First-principles data

Ag4Au3PdSc4 (Imm2) by HSEsol → near-Fermi-level density of states (DOS, window half-width ≈ 0.4 eV) 0.330 states/eV per atom, mixing enthalpy with respect to I4mm ScAuAg and I4mm ScPdAg -2.472 meV/atom
Co5Ta (Cmmm) by rVV10 → near-Fermi-level density of states (DOS, window half-width ≈ 0.4 eV) 1.124 states/eV per atom, spin polarisation near the Fermi level -36.24 %, largest atomic spin magnetic moment 1.263 Bohr magnetons
Ti3Nb3W2Al4 (I4/mmm) by PBEsol → near-Fermi-level density of states (DOS, window half-width ≈ 0.4 eV) 0.776 states/eV per atom, maximum zone-centre phonon frequency ω_max of the modelled cell 339.5 cm⁻¹, mixing enthalpy with respect to P4/mmm Ti3WAl2 and P4/mmm Nb3WAl2 -3.380 meV/atom
NbO2 (C2/m) by PBEsol → near-Fermi-level density of states (DOS, window half-width ≈ 0.4 eV) 0.388 states/eV per atom